{"compound": "substitutional Ge (Si site, 4.2 Å deep) in Si-terminated RhSi(011) (MnP prototype)", "system": "c > a > b cell setting", "method": "BEEF-vdW on rescaled rev-vdW-DF2 geometries", "remark": "the same calculation in rev-vdW-DF2 missed its lab check on pure metals", "energy to replace one silicon atom with germanium using the elemental solids as reservoirs [eV]": 0.66}